We ran DFT-r2SCAN on Bi substituting for Pb in PbCdSSe (R3m) (1 in 7) (remark: doubtful: it includes the strain energy of another functional's geometry) and found that its substitution energy is 1.4 eV. When a TiAg3(111) slab (Pm-3m, no. 221) (thickness t = 7.1 Å) is calculated with EAM (force field), the surface energy is 1.0 J/m². When an AlBN2(11-20) slab (P3m1, no. 156) (thickness t = 7.1 Å) is calculated with HSE06@PBE, the calculated band gap is 3.7 eV. We ran SevenNet-0 (machine-learned potential) on an ordered Ga0.25Al0.75N(11-20) slab (R-3m, no. 166) (thickness t = 7.3 Å) and found that its surface energy is 2.8 J/m². We ran DFT-HSE06 on a sheet of MnP2SnS6 and found that its ionization potential is 5.9 eV. When a sheet of InGaSe2 (P63mc) (3 layers) is calculated with PBE+D3(BJ), the calculated band gap is 0.8 eV. We ran DFT-PBEsol on In on the Pd site (In_Pd) in PdNiTe2Se2 (P2/m, no. 10) (site fraction 1/4) and found that its lattice constant a is 5.080 Å, its lattice constant b is 3.737 Å, its lattice constant c is 6.666 Å, its mean distance from the doped site to its 6 nearest neighbours is 2.822 Å and its change in volume per atom is 3.129 %. When TiOCl (Pmmn, no. 59) is calculated with DFT (LDA) (remark: doubtful: it includes the strain energy of another functional's geometry), the formation energy is -2.7 eV per atom. In the lab, TiOCl (Pmmn) shows a formation enthalpy of -761.5 kJ/mol (FeOCl type, 298 K).